crystal  symmetry  system  theory  E_surf [J/m2]
CaPd4P2  P42/mnm  (001) surface, 3.7 Å film  MACE-MPA-0 (machine-learned potential)  1.05